Computed values

With r²SCAN, we obtain for hexagonal Ru3Mo in P-6m2, #187 a linear thermal expansion coefficient α_a at 300 K of 6.4 ×10⁻⁶ K⁻¹, an α_b (300 K) of 6.4 ×10⁻⁶ K⁻¹ and an axial thermal expansivity α_c at 300 K of 8.8 ×10⁻⁶ K⁻¹.
With HSE06 + SOC, we obtain for negative charge carriers (e⁻) in monoclinic SVPO in C2/m, #12 a (S²σ/τ)_max at T = 300 K of 14 ×10¹⁰ W/(m K² s), a (S²σ/τ)_max at T = 600 K of 19 ×10¹⁰ W/(m K² s) and a (S²σ/τ)_max at T = 900 K of 20 ×10¹⁰ W/(m K² s).
Calculations on Cu2GaAlSe4 in I-42m (at 300 K) with r²SCAN yield a 50% thermal conductivity accumulation frequency at 100 nm grain size of 53 cm⁻¹ and a 90% thermal conductivity accumulation frequency at 100 nm grain size of 108 cm⁻¹.
With r²SCAN, we obtain for paralstonite barium calcium carbonate a highest longitudinal piezoelectric constant e of 0.02 C/m², a maximum longitudinal piezoelectric strain constant of 0.4 pC/N, a highest piezoelectric d constant for shear deformation of 0.7 pC/N, an abs(d_h) of 0.0 pC/N, a longitudinal g_max of 5.3 mV m/N and a largest squared electromechanical coupling coefficient for thickness vibration of 0.0 %.
Calculations on orthorhombic ZrZnMgO4 in Imma, #74 (T = 600 K) with r²SCAN yield a median MFP of heat-carrying phonons of 31 nm, a κ-weighted median phonon speed of 3.6 km s⁻¹ and a median lifetime of the phonons responsible for heat conduction of 7.8 ps.
With r²SCAN, we obtain for rhombohedral Pd2CaSr7O12 in R32, #155 (T = 300 K) a 50% quantile of the κ_L-weighted phonon frequency distribution of 59 cm⁻¹ and a 90% quantile of the κ_L-weighted phonon frequency distribution of 148 cm⁻¹.
Calculations on triclinic Al2CaSi6O16 in P1, #1 with r²SCAN yield an average volume per atom of 14.1 Å^3/atom.
Calculations on cubic Mn15O20Br6 in Fm-3m, #225 with r²SCAN+U yield an average volume per atom of 13.6 Å^3/atom.
Calculations on rhombohedral PtBa2 in R-3m, #166 with r²SCAN+rVV10 yield a mean Ba on-site force constant of 48 N/m and a mean Pt on-site force constant of 54 N/m.
With r²SCAN+rVV10, we obtain for rhombohedral NdTlTe2 in R-3m, #166 (T = 300 K) a median MFP of heat-carrying phonons of 17 nm, a κ-weighted median phonon speed of 1.4 km s⁻¹ and a median lifetime of the phonons responsible for heat conduction of 11 ps.
With r²SCAN + SOC, we obtain for ThCu2Si2 in I4/mmm (remark: The undoped crystal's own electrons and holes change the coefficient by 10 μV/K or more up to 10²¹ per cm³ at 300 K, up to 10²¹ at 600 K and up to 10²¹ at 900 K, and the second set's often at heavier doping and lower temperature too. Those values, of which some even have their sign reversed, hang on the overlap, and on giving electrons and holes the same relaxation time. r2SCAN can close a real gap) an intrinsic S at 300 K of 3 uV/K, an intrinsic S at 600 K of 2 uV/K and an intrinsic S at 900 K of -3 uV/K.
Calculations on holes in trigonal diarsenic triselenide in P-3m1, #164 with r²SCAN + SOC (remark: The undoped crystal's own electrons and holes change the coefficient by 10 μV/K or more up to 10¹⁸ per cm³ at 600 K and up to 10¹⁹ at 900 K, and the second set's often at heavier doping and lower temperature too. Those values, of which some even have their sign reversed, hang on the gap, and on giving electrons and holes the same relaxation time. r2SCAN usually makes a gap too narrow. HSE06 gives these bands a gap of 0.83 eV) yield a thermopower at 900 K for a doping level of 1e+18 cm⁻³ of -44 uV/K, a thermopower at 900 K for a doping level of 1e+19 cm⁻³ of 357 uV/K, a thermopower at 900 K for a doping level of 1e+20 cm⁻³ of 341 uV/K and a thermopower at 900 K for a doping level of 1e+21 cm⁻³ of 158 uV/K.